Calculated properties

Formula; Space group; Case; Method; Remark; Result
Ru(acac)2(CO)2 adsorbed on Al-terminated RuAl(100) precovered with 1.9 CH3CH(CH2)CH3 per nm²; -; 1.61 nm² cell, acac: acetylacetonate; RPBE//rev-vdW-DF2; the same calculation in rev-vdW-DF2 missed its lab check on clean surfaces; "ΔE_ads (negative for stable adsorption) -0.95 eV; shift in adsorption energy vs. the clean surface (positive if weaker) 1.24 eV"
gallium nitride; -; Mn(Ga)–Sc(Ga) pair, charge +1, spin 3/2, about Cs symmetry, nucleus: Ga with 4 N at 1.93 to 2.01 Å, 3.2 Å from the atom with the most spin, mean of 2 alike; HSE06 hybrid DFT; the isotropic part lacks core polarization; "⁶⁹Ga A-tensor eigenvalue of least magnitude 19.2 MHz; intermediate-magnitude principal value of the ⁶⁹Ga hyperfine tensor 19.3 MHz; largest-magnitude principal value of the ⁶⁹Ga hyperfine tensor 22.0 MHz"
HfF4(100); -; ligand transfer F* + CCl4 → Cl* + CFCl3, which hands Cl to a top Hf atom (originally bonded to 6 F), 1.52 nm² cell; r2SCAN+rVV10; "this method missed its lab check on barriers; a more strongly bound state lies off this path"; overall barrier including desorption (largest rise from any state to a later one) 0.46 eV
amorphous In-Zn oxide (In:Zn = 5:1); -; "In atom (bonded to 6 O; to 5 O without the defect; 3.25 Å from the defect) at interstitial H (charge -1; as a hydroxyl; nearest metals Zn at 2.4 Å, In at 2.6 Å, In at 2.9 Å, In at 3.0 Å and In at 3.0 Å)"; r2SCAN meta-GGA; "such values missed their lab check, which had only other elements; a learned potential made the glass; the structure isn't a minimum in HSE06; it may ionize in a larger cell; metals trap two of the electrons, and in HSE06 such forms are almost never as stable as charge +1; includes a lasting rearrangement of the glass"; "C_Q(¹¹⁵In) 176 MHz; electric field gradient asymmetry parameter 0.62"
S solutes at the coherent Σ3 (112) twin, tilt axis [1-10], in bcc W; -; solute in place of W, solute density per area 1.36 nm⁻²; LAK + Landauer transport; "the same calculation in r2SCAN missed its lab check on pure metals' clean boundaries; the functionals differ widely on the added resistance; may not be converged"; "ΔRA relative to the clean boundary 0.22 fΩ m²; specific resistance 1.32 fΩ m²; mean electron reflectivity 49.2 %; G/A (Landauer) 0.3717 ×10¹⁵ S/m²"
Aurivillius-phase strontium bismuth tantalate; Cmc21, no. 36; Cu(Bi) center; r2SCAN meta-GGA; -; "copper Bader net charge at a total defect charge of +3 1.30 e; copper Bader net charge at a total defect charge of 0 1.32 e; copper Bader net charge at a total defect charge of -1 1.19 e; copper Bader net charge at a total defect charge of -2 0.78 e"
freestanding (111)-oriented cubic fluorite CeO2 (Fm-3m) film 5 cation layers thick; -; under -2% biaxial strain, clean surfaces; one-shot HSE06 on r2SCAN+rVV10 orbitals and geometries; "this method missed its lab check; the k-mesh can miss a band edge"; depth of the bulk valence band maximum below the average of the two surface vacuum levels 7.41 eV
the reaction Hf(NH3)Br4* → Hf(HBr)(NH2)Br3* on Hf/N-terminated HfN(100); -; -; rev-vdW-DF2; this method missed its lab check; activation barrier relative to the adsorbed reactant 1.62 eV
bixbyite indium oxide; Ia-3, no. 206; Sn(In)–v(In) pair, In sites with 6 O ligands, mean bond length 2.18 Å, and 6 O ligands, mean bond length 2.19 Å, net spin moment 1 μB when the charge is -1 and 0 μB when it is -2, metastable geometry at charge -2; DD-r2SCAN; "one charge is never the lowest (negative U); such values missed their lab check"; "Franck–Condon relaxation energy in charge state -1 after a vertical transition from charge state -2 1.06 eV; S_HR in charge state -1, from the geometry of charge state -2 30; energy of the effective phonon mode at charge -1, 1D configuration coordinate for the -1/-2 transition 31 meV; Franck–Condon relaxation energy in charge state -2 after a vertical transition from charge state -1 1.19 eV; S_HR in charge state -2, from the geometry of charge state -1 30; energy of the effective phonon mode at charge -2, 1D configuration coordinate for the -1/-2 transition 36 meV"
OH⁻ + N(CH3)4⁺ cleavage of the B-O bond, borosilicate glass cluster model BF2-OSi(OH)3, in water; -; associative route in 1 M pre-associated etchant with 3 extra explicit solvent waters; LC-ωPBE-D3(BJ)/SMD//B3LYP-D4; this method missed its lab check; "Gibbs free energy barrier at 25 °C (largest rise from the reactants or any preceding minimum) 96.9 kJ/mol; log10 of the per-bond transition state theory rate in s⁻¹ at 25 °C with 1 M preformed etchant complex -4.2"
alpha-alumina; -; Ca(Al) center, charge +1, spin 1, about C1 symmetry, nucleus: O with 4 Al at 1.87 to 2.16 Å and 1 O at 2.14 Å, with the most spin, mean of 2 alike; HSE06 hybrid DFT; -; "¹⁷O A_iso -29.4 MHz; ¹⁷O anisotropic HFCC A_aniso (A∥ = A_iso + 2A_aniso) -38.4 MHz; nuclear quadrupole coupling constant of ¹⁷O -8.06 MHz; asymmetry parameter η 0.42; N↑ − N↓ in the atom's Voronoi cell 0.465 electrons; atomic s spin population ρ_s (PAW sphere) 0.011 electrons"
amorphous InZnO_x (In/Zn = 1/2); -; "In atom (neighbours O at 2.13, 2.15, 2.17, 2.19 and 2.46 Å; H at 1.84 Å; nearest metal In at 2.98 Å; 1.84 Å from the defect) at an O vacancy holding one H (charge +1; as H on metal; the missing O was bonded to 3 In and 2 Zn; nearest metals Zn at 1.9 Å, In at 2.1 Å, In at 2.5 Å, In at 2.7 Å and Zn at 2.7 Å)"; LAK on r2SCAN geometries; "such values missed their lab check, which had only other elements; a learned potential made the glass"; "C_Q(¹¹⁵In) 200 MHz; electric field gradient asymmetry parameter 0.32"
amorphous InZnO_x (In/Zn = 1/5); -; "O atom (bonded to 4 Zn; 1.69 Å from the defect) at an O vacancy (charge +2; the missing O was bonded to 1 In and 3 Zn; nearest metals Zn at 1.7 Å, Zn at 1.9 Å, Zn at 2.5 Å, In at 2.7 Å and Zn at 3.3 Å)"; LAK on r2SCAN geometries; "such values missed their lab check; a learned potential made the glass; includes a lasting rearrangement of the glass"; ¹⁷O NMR quadrupolar coupling parameter C_Q -2.82 MHz
amorphous Ga-Zn oxide (Ga:Zn = 1:1); -; "O atom (neighbours Ga at 1.83 Å (which has 4 O), Ga at 1.86 Å (4 O), Zn at 2.09 Å (3 O); 3.44 Å from the defect) at an O vacancy holding one H (charge 0; as H on metal; the missing O was bonded to 1 Ga and 3 Zn; nearest metals Zn at 1.8 Å, Ga at 1.9 Å, Zn at 1.9 Å, Zn at 2.0 Å and Zn at 3.7 Å)"; HSE06 on r2SCAN geometries; "a learned potential made the glass; it may ionize in a larger cell; this form is never the stable one in HSE06"; "s contribution to the local spin moment in the PAW sphere 0.010 electrons; l = 1 projected spin population in the atom's PAW augmentation sphere 0.034 electrons"
Ti2CN; I41/amd, no. 141; vacancy-mediated migration of Pt, atomically ordered alloy, impurity substituting for titanium and paired with a vacant titanium site; optB86b-vdW on r2SCAN geometries; "not checked against measurements; activation energies built on it missed their lab check"; "migration barrier in all three dimensions 3.79 eV; highest saddle-point energy for solute jumps, relative to the most stable solute–vacancy pair 1.79 eV"
a Ga vacancy near the interface of SiO2 on the polar faces of GaN; -; 1.2 Å into the GaN from interface 2, the N face, (000-1), of GaN against SiO2, at a site bonded to 4 N; HISS; "one site in one model; a metastable level in HSE06; the defect moves or rebonds away from this site; includes a wider rearrangement of the stack; not converged with the cell's size; the same calculation in HSE06 missed its lab check"; "ε(0/-1) − E_VBM, GaN 2.83 eV; ε(0/-2) − E_VBM, GaN 2.50 eV"
atomic C adsorbed on Si-terminated tetragonal WSi2(112) precovered with 12.1 O per nm²; -; 1.24 nm² cell; optB88-vdW//rev-vdW-DF2; "the same calculation in rev-vdW-DF2 missed its lab check on clean surfaces; the surface itself rearranges; the layer rearranges into a higher form than its reference, and a lower one may exist; may include a further rebuilding of the surface"; "formation energy with CH4(g) and H2(g) as reference states 2.21 eV; shift in adsorption energy vs. the clean surface (positive if weaker) 0.12 eV"
near-interfacial As-centered dangling bond (back-bond atoms: 2 Ga) in Al2O3-covered, As-terminated GaAs(001); -; 0.7 Å into the GaAs from interface 1, the upper As-terminated (001) face of GaAs against Al2O3, total charge +1, reaction: As-H + H in a bond of the channel → bare As + H2; r2SCAN meta-GGA; "one path at one site in one model; the bonds that change differ from those named; only one step of a longer route, starting from an intermediate; a lower spin state wasn't relaxed; not checked against measurements"; activation energy of the reverse reaction 1.08 eV
F at the fcc Cu Σ17(410)[001] symmetric tilt grain boundary; -; solute coverage of one atom per 0.79 nm²; r2SCAN meta-GGA; not checked against measurements; surface segregation energy from a substitutional site in bulk Cu, solute left at its as-cleaved site (negative if bound) -2.43 eV
β-silicon carbide; -; B(Si)–v(Si) pair, 3C polytype, charge state -1, S = 1, approximately Cs symmetry; HSE06 hybrid DFT; "such values missed their lab check; the ground state is unsure; may be spin-contaminated; not corrected for spin contamination; values under 150 MHz may be the supercell's"; "spin-spin contribution to the zero-field splitting D 4972 MHz; magnitude of the spin-spin contribution to the fine-structure parameter E 44 MHz"
a-In–Ga–Zn–O with cation ratio In:Ga:Zn = 2:1:3; -; O atom (bonded to 1 In, 1 Ga and 1 Zn at 1.83 to 2.17 Å), defect-free, melt-quenched sample 7; HSE06 on r2SCAN geometries; "such values missed their lab check; a learned potential made the glass"; ¹⁷O NMR quadrupolar coupling parameter C_Q 3.47 MHz
amorphous InZnO_x (In/Zn = 1/3); -; Zn atom (bonded to 4 O at 1.92 to 2.00 Å) (the lower in coupling of 2 such), defect-free, melt-quenched sample 7; r2SCAN meta-GGA; "such values missed their lab check; a learned potential made the glass"; "C_Q(⁶⁷Zn) 16.5 MHz; electric field gradient asymmetry parameter 0.49"
decomposition of CH3CCH3* into CH3CCH2* and H* over Ni/Si-terminated NiSi(010) (lattice constants ordered b < a < c); -; -; rev-vdW-DF2; not checked against measurements; reaction energy E_rxn, non-interacting separate adsorbates 0.05 eV
zinc-blende SiC (3C, F-43m) containing 7.6×10²⁰ Se atoms/cm³ in place of 1.56% of the C atoms; -; neutral dopants on a regular lattice, r2SCAN cell of the dopant-free crystal, SOC off; TASK on r2SCAN geometries; not checked against measurements; "ΔE of the lowest split CBM level (doped minus undoped) -0.473 eV; spectral weight of the lowest level of the split conduction band edge 32 %; conduction band edge shift ΔE_c on doping (second-lowest split level) -0.002 eV; unfolded spectral weight of the second-lowest component of the split conduction band minimum 66 %"
a-In–Ga–Zn–O with cation ratio In:Ga:Zn = 1:1:2; -; "In atom (bonded to 5 O; to 6 O without the defect; 3.21 Å from the defect) at interstitial H (charge +1; as a hydroxyl; nearest metals Zn at 2.4 Å, Zn at 2.4 Å, Zn at 2.5 Å, In at 2.7 Å and Zn at 2.8 Å)"; r2SCAN meta-GGA; "such values missed their lab check, which had only other elements; a learned potential made the glass; includes a lasting rearrangement of the glass"; "C_Q(¹¹⁵In) 132 MHz; electric field gradient asymmetry parameter 0.13"
an O vacancy with added 2 H near the interface of amorphous HfO2 on amorphous Al2O3; -; 0.1 Å into the amorphous Al2O3 from interface 1; TASK; "one site in one model; a metastable level in HSE06; a nearby site is lower; a lower state of another sort isn't counted; the same calculation in HSE06 missed its lab check"; thermodynamic transition level ε(+2/+1) relative to the valence band maximum of amorphous HfO2 4.29 eV
Mo3Al; Pm-3n, no. 223; free-standing wire, 0.74 nm across and running along [111],, longitudinal transport at 300 K, one 24-atom Al6Mo18 unit per period; RPBE on rescaled r2SCAN geometries; "not checked against measurements; functionals differ widely on its moments"; "G_ball 3.88 G₀; ballistic conductance per unit cross-sectional area 0.696 ×10¹⁵ S/m²; Sharvin conductance per unit area relative to the bulk value 1.39; conductivity relative to bulk at the same constant relaxation time 1.15"
2×1-reconstructed (100) face of silicon with each row consisting of identically oriented OH–Si–Si–H dimers; -; band of the Hf-Cl stretch of Cl bonded to Hf (3 modes per cell) at the reacting site before the step O-H* + O-HfCl3* → (O)2HfCl2* + HCl (earlier: HfCl4 binds at O-H and loses Cl as HCl), 1.2 nm² supercell; r2SCAN+rVV10; -; "harmonic vibrational frequency (intensity-weighted average) 365 cm⁻¹; ω_harm (D in place of H) 364 cm⁻¹"
P42/nmc tetragonal ZrO2, Ca on 6.25% of cation sites, compensating O vacancies on 3.12% of O sites; -; polar-phase (001) in-plane lattice, ε_∥ = 0%, this phase in its lowest-energy epitaxial orientation, single quasirandom Zr30Ca2O62 supercell; r2SCAN+rVV10; "this method missed its lab check; the tetragonal cell is distorted, and is tetragonal only on average"; "mean static relative permittivity at constant strain 32.4; static ε_r normal to the film (constant strain, C_4 axis along the film normal) 29.0; minimum principal value of the static relative permittivity tensor at fixed strain 27.0; intermediate principal value of the clamped static dielectric tensor 31.1; maximum principal value of the clamped static dielectric tensor (constant strain) 39.3"
initially bare Rh(100), after adsorbing 13.9 Cl per nm²; -; reaction Cl(g) → Cl(surface), 1.15 nm² cell; RPBE//r2SCAN+rVV10; "r2SCAN+rVV10 missed its lab check; a rebuilt layer, which a real surface needn't reach; r2SCAN+rVV10's magnetism here may be an artefact"; avg. reaction energy, zero to current coverage -2.23 eV
sixfold-coordinated site on ScF3(100); -; reaction Sc(OCH3)2* + F* → Sc vacancy + ScF(OCH3)2(g) at a top Sc atom (originally bonded to 6 F), surface unit cell of 1.62 nm²; r2SCAN+rVV10; "not checked against measurements; includes a rearrangement of the surface; the vacancy's form may be peculiar to r2SCAN+rVV10"; energy to desorb the etch product 4.79 eV
monoclinic gallium oxide; -; Ca(Ga)–Zr(Ga) pair, charge +1, spin 1/2, on the Ga site with 6 O at a mean 2.00 Å and the Ga site with 6 O at a mean 2.00 Å, about C1 symmetry, nucleus: Ga with 6 O at 1.93 to 2.07 Å, 2.07 Å from the atom with the most spin; PBEsol on HSE06 geometries; the isotropic part lacks core polarization; "A_iso(⁶⁹Ga) -36.6 MHz; ⁶⁹Ga anisotropic hyperfine parameter b (A∥ = a + 2b) -0.34 MHz"